Computed values

- film of Pm-3m Cu₃Au(110) on Pnma ScAlO₃(001): r²SCAN+rVV10 (remark: this method failed a lab check: work of separation) work of separation 1.47 J/m²